{"formula": "lithium chromite", "sg": "C2/m, No. 12", "case": "neutral V_O defect, 32-atom cell, μi = μi(pure element)", "xc": "PBE", "formation energy [eV]": 4.7}
{"formula": "W3MoTe8", "sg": "Pmm2, No. 25", "case": "neutral Mo_W defect (site 2 of 3), 24-atom cell, μi = μi(pure element)", "xc": "LDA", "remark": "doubtful: it includes the strain energy of another functional's geometry", "formation energy [eV]": -0.6}
{"formula": "TiZnTe4", "sg": "P2/m, No. 10", "case": "neutral V_Te defect (4-fold site), 24-atom cell, μi = μi(pure element)", "xc": "r²SCAN", "remark": "doubtful: it includes the strain energy of another functional's geometry", "formation energy [eV]": 1.0}
{"formula": "Cd5HgTe6", "sg": "P3m1, No. 156", "case": "neutral Te_Cd defect (site 2 of 5), 36-atom cell, μi = μi(pure element)", "xc": "PET-MAD-S 1.6+D3(BJ) (machine-learned potential)", "formation energy [eV]": 2.5}
{"formula": "ditantalum pentoxide", "sg": "Cmmm, No. 65", "case": "neutral O_i defect, Ta-rich case, periodic cell with 28 atoms", "xc": "PBE", "remark": "doubtful: it includes the strain energy of another functional's geometry", "formation energy [eV]": 5.0}
{"formula": "Ru", "sg": "Fm-3m", "case": "neutral Ru vacancy, 27-atom cell, from the pure elements", "xc": "SevenNet-0 (machine-learned potential)", "formation energy [eV]": 2.0}
{"formula": "hafnium zirconate", "sg": "I41/a, No. 88", "case": "neutral V_Zr defect, 24-atom cell, μi = μi(pure element)", "xc": "r²SCAN", "formation energy [eV]": 16.9}
{"formula": "TiIrO4", "sg": "Cmmm, No. 65", "case": "neutral Ti_Ir defect, 24-atom cell, μi = μi(pure element)", "xc": "PBE", "formation energy [eV]": -6.8}
{"formula": "Zn2GaAl3O8", "sg": "Cm, No. 8", "case": "neutral V_O defect (site 4 of 8), 28-atom cell, μi = μi(pure element)", "xc": "r²SCAN", "remark": "doubtful: it includes the strain energy of another functional's geometry", "formation energy [eV]": 3.5}
{"formula": "Zr2Ir", "sg": "I4/mcm, No. 140", "case": "neutral Zr_Ir defect, Zr-rich case, periodic cell with 24 atoms", "xc": "PET-MAD-S 1.6 (machine-learned potential)", "formation energy [eV]": 1.1}
{"formula": "WMoSe2Te2", "sg": "P3m1, No. 156", "case": "neutral Mo_Se defect (next to 3 Mo), 24-atom cell, μi = μi(pure element)", "xc": "PET-OMat-S (machine-learned potential)", "remark": "doubtful: it includes the strain energy of another functional's geometry", "formation energy [eV]": 4.8}
{"formula": "Sb2SSeTe", "case": "neutral V_Se defect in a sheet, 35-atom cell, μi = μi(pure element)", "xc": "PBE", "remark": "doubtful: it includes the strain energy of another functional's geometry", "formation energy [eV]": 1.6}
{"formula": "L12-ordered NiPt3", "case": "neutral O_i defect, Pt-rich case, periodic cell with 32 atoms", "xc": "r²SCAN", "remark": "doubtful: it includes the strain energy of another functional's geometry", "formation energy [eV]": 2.4}
{"formula": "β-tin Si", "sg": "I41/amd", "case": "neutral H interstitial, 32-atom cell, from the pure elements", "xc": "PBE+D3(BJ)", "remark": "doubtful: it includes the strain energy of another functional's geometry", "formation energy [eV]": 0.7}
{"formula": "CdZnSeTe", "sg": "P3m1, No. 156", "case": "neutral V_Te defect, 36-atom cell, μi = μi(pure element)", "xc": "PBE", "remark": "doubtful: it includes the strain energy of another functional's geometry", "formation energy [eV]": 2.4}
{"formula": "Mg2CdZnO4", "sg": "Cm, No. 8", "case": "neutral Mg_Cd defect, 32-atom cell, μi = μi(pure element)", "xc": "PBE", "formation energy [eV]": -3.4}
{"formula": "TaCoSb", "sg": "F-43m, No. 216", "case": "neutral Co_Ta defect, 24-atom cell, μi = μi(pure element)", "xc": "PBE", "formation energy [eV]": -1.1}
{"formula": "rock-salt YSb", "sg": "Fm-3m", "case": "neutral Sb vacancy, 32-atom cell, Y-rich", "xc": "LAK", "remark": "doubtful: it includes the strain energy of another functional's geometry", "formation energy [eV]": 0.5}
{"formula": "In2GaAlN4", "sg": "P3m1, No. 156", "case": "neutral Ga_In defect (site 2 of 2), 32-atom cell, μi = μi(pure element)", "xc": "SevenNet-0 (machine-learned potential)", "formation energy [eV]": -1.2}
{"formula": "Si4GeC3", "sg": "P-43m, No. 215", "case": "neutral Si_C defect, 32-atom cell, μi = μi(pure element)", "xc": "RPBE", "remark": "doubtful: it includes the strain energy of another functional's geometry", "formation energy [eV]": 1.1}
{"formula": "BCT-zinc monoxide", "case": "neutral Cu_i defect, 32-atom cell, μi = μi(pure element)", "xc": "PBEsol", "formation energy [eV]": 2.4}
{"formula": "Bi2Se", "sg": "P-3m1", "case": "neutral Se vacancy (6-fold site), 36-atom cell, Se-rich", "xc": "r²SCAN", "formation energy [eV]": 0.6}
{"formula": "Ga5Al3N8", "sg": "P3m1, No. 156", "case": "neutral Al_Ga defect (site 5 of 5), 48-atom cell, μi = μi(pure element)", "xc": "PBEsol", "remark": "doubtful: it includes the strain energy of another functional's geometry", "formation energy [eV]": -2.0}
{"formula": "Pt3Se4S2", "sg": "R3, No. 146", "case": "neutral S_Se defect (site 1 of 2), 36-atom cell, μi = μi(pure element)", "xc": "PBE", "remark": "doubtful: it includes the strain energy of another functional's geometry", "formation energy [eV]": -0.1}
{"formula": "theta-Al2Cu", "sg": "I4/mcm, No. 140", "case": "neutral Al_Cu defect, Al-rich case, periodic cell with 24 atoms", "xc": "revPBE", "remark": "doubtful: it includes the strain energy of another functional's geometry", "formation energy [eV]": 0.4}
{"formula": "Mg2AsBr", "sg": "R3m", "case": "neutral Br vacancy, 28-atom cell, from the pure elements", "xc": "PBEsol", "formation energy [eV]": 3.8}
{"formula": "BiSb3S3Te3", "case": "neutral S_Te defect (site 1 of 3) in a sheet, 20-atom cell, μi = μi(pure element)", "xc": "PBEsol", "formation energy [eV]": -0.2}
{"formula": "Ga4TeSe3", "sg": "P3m1, No. 156", "case": "neutral V_Se defect (site 1 of 3), 32-atom cell, μi = μi(pure element)", "xc": "PET-OMAD-S+D3(BJ) (machine-learned potential)", "formation energy [eV]": 3.0}
{"formula": "Al3NO3", "sg": "R-3m", "case": "neutral Al vacancy (next to 1 N and 3 O), 28-atom cell, from the pure elements", "xc": "PBEsol", "formation energy [eV]": 10.5}
{"formula": "scandium orthoaluminate", "sg": "R3c, No. 161", "case": "neutral Al_Sc defect, 40-atom cell, μi = μi(pure element)", "xc": "LAK", "remark": "doubtful: it includes the strain energy of another functional's geometry", "formation energy [eV]": 1.7}
{"formula": "rhombohedral germanium(II) telluride", "case": "neutral V_Te defect, Te-rich case, periodic cell with 32 atoms", "xc": "SevenNet-l3i5 (machine-learned potential)", "formation energy [eV]": 2.0}
{"formula": "Sr2PdO3", "sg": "Immm, No. 71", "case": "neutral V_O defect (next to 2 Pd), 30-atom cell, μi = μi(pure element)", "xc": "PBE", "formation energy [eV]": 2.5}